Calculated properties

Crystal  Symmetry  Case  Method  Remark  ⁷³Ge hyperfine principal value A1 (ordered by increasing magnitude) [MHz]  Germanium-73 hyperfine tensor eigenvalue with the middle absolute value [MHz]  Germanium-73 hyperfine interaction along the principal axis of strongest coupling [MHz]
diamond-cubic germanium  Fd3̄m  substitutional cobalt, at the measured lattice, charge -2, spin 3/2, about Td symmetry, nucleus: Ge with 4 Ge at 2.44 to 2.45 Å, 6.18 Å from the atom with the most spin, mean of 12 alike  HSE06  the isotropic part lacks core polarization  -2.66  -2.70  -3.20
wurtzite gallium nitride  P6₃mc  cadmium–germanium complex (Cd_{Ga}–Ge_{Ga}), charge +1, spin 1/2, about C1 symmetry, nucleus: Ge with 4 N at 1.83 to 1.89 Å, part of the defect, 3.92 Å from the atom with the most spin  HSE06  the isotropic part lacks core polarization  0.77  0.85  0.89
wurtzite aluminum nitride  -  germanium–vacancy complex (Ge_{Al}–V_{Al}), charge -1, spin 1/2, about Cs symmetry, nucleus: Ge with 4 N at 1.79 to 1.91 Å, part of the defect, 4.9 Å from the atom with the most spin  HSE06  the isotropic part lacks core polarization  0.01  0.03  -0.15
rutile germanium dioxide  P4₂/mnm  substitutional scandium on the germanium site, charge 0, spin 1/2, about Cs symmetry, nucleus: Ge with 6 O at 1.83 to 1.97 Å, 1.97 Å from the atom with the most spin  HSE06  the isotropic part lacks core polarization  6.16  6.37  6.78
zinc-blende indium phosphide  F4̄3m  substitutional germanium on the phosphorus site, charge 0, spin 1/2, about C1 symmetry, nucleus: Ge with 4 In at 2.57 to 2.70 Å, part of the defect and with the most spin  HSE06  sensitive to the k-mesh; the isotropic part lacks core polarization  24.8  25.2  -25.4